Computed values

[DFT-HSE06] orthorhombic V₂O₃F (Amm2, orthorhombic): bandgap calculated with the HSE06 hybrid functional = 1.93 eV